At the r²SCAN level, a Zn atom (bonded to 4 O; 3.54 Å from the defect) at interstitial H (charge -1; as a hydroxyl; nearest metals Zn at 2.3 Å, In at 2.5 Å, In at 2.6 Å, In at 3.0 Å and Ga at 3.5 Å) in amorphous InGaZnO$_{4}$ with a low mass density of 5.53 g cm⁻³ (remark: such values missed their lab check; a learned potential made the glass; metals trap two of the electrons, and in HSE06 such forms are almost never as stable as charge +1; includes a lasting rearrangement of the glass) shows a quadrupole coupling C_Q of ⁶⁷Zn of 20.4 MHz and a field-gradient asymmetry η of 0.50.
At the ωB97X-D3(BJ) level, the gas-phase reaction MoO2Br2 + SiF(OH)(OSiH3)2 → MoO2(OSiF(OSiH3)2)Br + HBr (second reactant: a molecular model of a silanol beside a fluoride; surface modeled: silica) shows a Mo-Br distance (reacting bond in the first reactant) of 2.38 Å, a Mo-Br Mayer bond order (reacting bond in the first reactant) of 1.03, a Hirshfeld charge on the Mo in the first reactant of 0.83 e, a H-O distance (reacting bond in the second reactant) of 0.96 Å and a H-O Mayer bond order (reacting bond in the second reactant) of 0.93.
According to PBEsol on HSE06 geometries, interstitial H (charge -1; 4.3 Å into the amorphous SiO2 from the interface; nearest its centre are H at 0.0 Å, Si at 1.5 Å and O at 2.2 Å) in a stack of SiO$_{2}$ on (001)-oriented Si$_{0.75}$Ge$_{0.25}$ strained to match the silicon lattice (remark: atoms' shifts narrowly missed their lab check; one small model of the interface; the alloy is an ordered stand-in) has an initial-state Si 2p binding-energy shift caused by the defect (one atom 1.5 Å from the defect's centre) of -1.71 eV, an initial-state O 1s binding-energy shift caused by the defect (one atom 2.2 Å from the defect's centre) of -1.74 eV, an initial-state O 1s binding-energy shift caused by the defect (one atom 2.3 Å from the defect's centre) of -1.82 eV, an initial-state O 1s binding-energy shift caused by the defect (one atom 2.4 Å from the defect's centre) of -1.47 eV, an initial-state O 1s binding-energy shift caused by the defect (one atom 2.7 Å from the defect's centre) of -0.83 eV and an initial-state Si 2p binding-energy shift caused by the defect (one atom 2.9 Å from the defect's centre) of -1.13 eV.
According to LC-ωPBE-D3(BJ)/SMD//B3LYP-D4, the aqueous cleavage of the Si-O bond of SiF3-OH by water (3 further explicit waters, in pure water, associative path) (remark: this method missed its lab check) has a Gibbs energy of the reactant complex relative to the separated reactants (25 °C) of 10.7 kJ/mol, a Gibbs energy of the first transition state relative to the separated reactants (Si-O forms, 25 °C) of 16.9 kJ/mol, a Gibbs energy of the first intermediate relative to the separated reactants (adduct, 25 °C) of 3.6 kJ/mol, a Gibbs energy of the second intermediate relative to the separated reactants (adduct, 25 °C) of 6.6 kJ/mol, a Gibbs energy of the third transition state relative to the separated reactants (H transfer, 25 °C) of 4.3 kJ/mol and a Gibbs energy of the third intermediate relative to the separated reactants (adduct, 25 °C) of 5.5 kJ/mol.